rock-salt yttrium mononitride was studied in HSE06@PBE, where its calculated band gap equals 1.3 eV. In the lab, it shows a band gap of 1.5 eV.
The (110) facet of FeVSb (F-43m) (8.1-Å-thick slab) was studied in GGA-PBEsol (remark: doubtful), where its average nearest-neighbor distance equals 2.311 Å, its extent of the slab's atomic coordinates along the surface normal equals 6.598 Å and its closest atom–atom distance equals 2.164 Å.
Within GGA-PBE, ordered NbAs1.5P0.5 (C2/m) is found to have an a-axis lattice constant of 9.291 Å, a b-axis length of 3.372 Å, a c lattice constant of 13.79 Å, a volumetric mass density of 6.845 g/cc, an average nearest-neighbor distance of 2.591 Å and a conventional-cell β of 97.36 °.
Within rev-vdW-DF2, a Br-on-Se substitution (site 5 of 7) in ordered PtS0.6Se1.4 (P3m1) (Br doping level: 14.3%) is found to have a density of states within about 0.4 eV of the Fermi energy of 0.330 states/eV per atom.
A sheet of ZrTiSe2Te2 (Pm) (1 layer) was studied in PBE+D3(BJ), where its average nearest-neighbor distance equals 2.654 Å, its vertical distance between the top and bottom atoms equals 3.416 Å, its a-axis lattice constant equals 3.698 Å and its b-axis length equals 6.448 Å.
Within HSE06@PBE, an atomically thin sheet of Sb2SeTe2 (R3m) (2 monolayers) (remark: doubtful) is found to have an ionisation energy of 5.3 eV.
Within GGA-PBE, the (11-20) facet of ZnCdMgO3 (P3m1) (5.0-Å-thick slab) is found to have a calculated min. direct gap of 1.559 eV.
The (110) facet of ordered Hf0.5Ti0.5N (P4/mmm) (8.8-Å-thick slab) was studied in GGA-PBE, where its workfunction equals 2.3 eV.
The (11-20) surface of Ga2AlN3 (P3m1) (4.8 Å film) was studied in RPBE (remark: doubtful: it includes the strain energy of another functional's geometry), where its surface formation energy equals 1.7 J/m².
Within PBE+D3(BJ), ordered W0.25Mo0.75Se0.25S1.25Te0.5 (Pm) is found to have a volumetric mass density of 6.872 g/cc, an average nearest-neighbor distance of 2.461 Å, an a-axis lattice constant of 5.583 Å, a b-axis length of 3.249 Å, a c lattice constant of 12.87 Å and a conventional-cell β of 91.03 °.
Within BLYP, a (100) film of NiPt (about 9 Å thick ({111} on the underlying cubic axes), with Pd for the outermost Pt) is found to have a workfunction of 4.6 eV.
Within AM05, a Ge-on-As substitution in PtSrAs (P6_3/mmc) (site fraction 1/8) (remark: doubtful: it includes the strain energy of another functional's geometry) is found to have a substitutional energy of 0.5 eV.
Within r²SCAN, a Sb-on-S substitution (site 4 of 5) in ordered BaSe0.75S1.25 (P1) (site fraction 1/15) is found to have an a-axis lattice constant of 4.845 Å, a b-axis length of 9.319 Å, a c lattice constant of 9.695 Å, an average distance from the dopant site to its nearest neighbor of 2.542 Å and a volume change per atom of 1.354 %.
Au2Cu2InSn (I4mm) was studied in GGA-PBEsol, where its a-axis lattice constant equals 3.993 Å, its c lattice constant equals 13.24 Å, its volumetric mass density equals 11.87 g/cc, its average nearest-neighbor distance equals 2.680 Å and its closest atom–atom distance equals 2.641 Å.
CuAu-ordered Al0.5Ga0.5As (P-4m2) was studied in GGA-PBE, where its a-axis lattice constant equals 4.060 Å and its c lattice constant equals 5.728 Å.
CdI2-type platinum(IV) oxide was studied in r2SCAN+D3(BJ), where its harmonic mean of the directional hole effective masses equals 2.328 m₀.
Within PBE+D3(BJ), SnHfSe4 (P2/m) is found to have an a-axis lattice constant of 6.024 Å, a b-axis length of 3.759 Å, a c lattice constant of 6.669 Å, a volumetric mass density of 6.744 g/cc, an average nearest-neighbor distance of 2.687 Å and a conventional-cell β of 91.65 °.
The (001) facet of NaCl-type thallium(I) iodide (14.2-Å-thick slab) was studied in HSE, where its calculated band gap equals 3.2 eV. When bulk TlI (Cmcm) is measured, the band gap is 2.79 eV.
A Cd-on-Bi substitution in Al4Bi2O9 (Pbam) (site fraction 1/4) was studied in r²SCAN, where its a-axis lattice constant equals 7.596 Å, its b-axis length equals 8.148 Å, its c lattice constant equals 5.723 Å, its average distance from the dopant site to its 4 nearest neighbors equals 2.257 Å and its volume change per atom equals -0.977 %.
A neutral Sb-on-Te antisite (next to 3 Ge and 3 Te) in hexagonal GST124 (R-3m) (periodic cell with 28 atoms) was studied in optB88-vdW, where its density of states within about 0.4 eV of the Fermi energy equals 0.470 states/eV per atom.
Within HSE, the (100) facet of ordered In0.75Ga0.25Te0.5Se0.5 (C2) (8.1-Å-thick slab) (remark: doubtful: the cells may differ in a second way, such as a distortion that only some of them made, so their differences needn't come from the stated change) is found to have an ionisation energy of 5.3 eV.
A Ge-on-Al substitution in ordered In0.5Ga0.25Al0.25P (P3m1) (site fraction 1/4) was studied in GGA-PBE (remark: doubtful: the moment doesn't fit the electron count, so bands are partly filled on this k-mesh), where its net μ_spin per cell equals 0.666 μB and its largest local spin magnetic moment μ_spin equals 0.085 μB.
Within GGA-PBE, P substituting for Si (site 6 of 14) in GeSi7 (Pm) (3.57% P) is found to have a calculated largest eigenvalue gap in the neighborhood of the Fermi level of 0.461 eV and a calculated HOMO-LUMO gap of 0.000 eV.
Within PET-OMat-S (machine-learned potential), AlYGaScN4 (Pm) is found to have a mean atomic volume of 14 Å³ per atom.